Simulation summary

r2SCAN on HSE06 geometries run on diamond (carbon), point defect Rh_C, charge 0, spin 1/2, about C3v symmetry, nucleus: C with 4 C at 1.49 to 1.56 Å and 1 Rh at 2.49 Å, 1.49 Å from the atom with the most spin, mean of 3 alike (remark: in a test radical the isotropic part was over 25% off the all-electron value) finished: ¹³C Fermi contact term a = -16.4 MHz, axial component b of the carbon-13 hyperfine tensor (A∥ = a + 2b) = 0.59 MHz
PBEsol on HSE06 geometries run on 4H-SiC (P63mc), B on C's site next to Be on Si's site, 4H polytype, charge 0, spin 1/2, on the hexagonal site of Si and the quasi-cubic site of C, about Cs symmetry, nucleus: C with 4 Si at 1.89 to 1.90 Å, 2.95 Å from the atom with the most spin, mean of 2 alike (remark: this charge is never the stable one; probably depends on the cell's size) finished: ¹³C Fermi contact term a = 2.91 MHz, axial component b of the carbon-13 hyperfine tensor (A∥ = a + 2b) = 2.90 MHz, net unpaired spin inside the atomic Voronoi polyhedron = 0.026 electrons